DFT results

Formula & Case & Method & Remark & Effective activation Gibbs energy at 25 °C (maximum rise above the lowest preceding minimum, reactants included) [kJ/mol] \\
\hline
aqueous oxidation of the Si-Si bond of Si(OH)3-SiH3 (a cluster model of silicon) by H2O2 with F⁻ & 3 further explicit waters, etchant at 1 mol/L, its parts already together, an alternative to the lowest path found, multistep oxidation & r2SCAN-D4/SMD//B3LYP-D4 & this method missed its lab check & 48.2 \\